| Crystal | Space group | Case | Method | Work function [eV] |
|---|---|---|---|---|
| Ba3N | P63/mcm | (21-30) surface, ending in half a plane of N over Ba | r2SCAN+rVV10 | 2.59 |